Compound & Symmetry & System & Theory & Remark & Result & expt. \\
\hline
Sr$_{2}$LuSbO$_{6}$ & C2/m & - & r²SCAN & - & average electron effective mass 0.39 m₀ & - \\
Mo$_{4}$TiSTe$_{9}$ & Cm & - & PET-OMat-S (machine-learned potential) & doubtful: it includes the strain energy of another functional's geometry & formation enthalpy -0.4 eV atom⁻¹ & - \\
PdAg$_{4}$Zn$_{4}$ & I4/mmm & - & GGA-PBEsol & - & elastic tensor component C$_{33}$ 128.3 GPa; elastic tensor component C$_{44}$ 61.85 GPa; Voigt-Reuss-Hill Poisson ratio ν$_{VRH}$ 0.396; aggregate compressional wave velocity V$_{P}$ 4.026 km s⁻¹; transverse sound velocity v$_{t}$ of the polycrystalline aggregate 1.670 km s⁻¹; Debye characteristic temperature from elastic data 227.6 K & - \\
Fe$_{7}$Co & R-3m & - & BEEF-vdW & - & magnetization M 2.4 Bohr magnetons per atom & - \\
trigonal barium disilicide & P-3m1 & +1.5% equibiaxial strain in (11-20), other strain components zero & HSE & - & theoretical electronic band gap 0.0 eV & unstrained BaSi2 (orthorhombic BaSi2 type, Pnma): band gap = 1.3 eV (300 K, indirect) \\
Ba$_{4}$Li$_{8}$SnBiAs$_{6}$ & I-42m & - & GGA-PBEsol & - & mean density of states in a window of roughly ±0.4 eV centred on E$_{F}$ 0.393 states/eV per atom & - \\
Cd$_{3}$InTa$_{2}$Pd$_{18}$ & I4mm & - & r²SCAN+SOC & - & mean density of states in a window of roughly ±0.4 eV centred on E$_{F}$ 0.580 states/eV per atom & - \\
CIN & R3m & - & rVV10 & - & elastic tensor component C$_{33}$ 126.6 GPa; elastic tensor component C$_{44}$ 3.24 GPa; Voigt-Reuss-Hill Poisson ratio ν$_{VRH}$ 0.268 & - \\
WCuAl & Imma & - & GGA-PBEsol & doubtful: two programs disagree under PBEsol & mean density of states in a window of roughly ±0.2 eV centred on E$_{F}$ 0.335 states/eV per atom & - \\
Cu$_{2}$HgSnSe$_{4}$ & Pmm2 & - & GGA-PBEsol & - & mean density of states in a window of roughly ±0.4 eV centred on E$_{F}$ 0.195 states/eV per atom; relative energy E$_{rel}$ (reference: I-42m ordering) 26.27 meV per atom & - \\
La$_{3}$PdNi$_{2}$ & P4/mmm & - & GGA-PBEsol & - & formation enthalpy -0.4 eV atom⁻¹ & - \\
C$_{28}$H$_{10}$F$_{8}$Se$_{4}$ & P2$_{1}$/c & - & optB88-vdW & doubtful: the result may owe much to the strain of another method's geometry & average electron effective mass 4.68 m₀ & - \\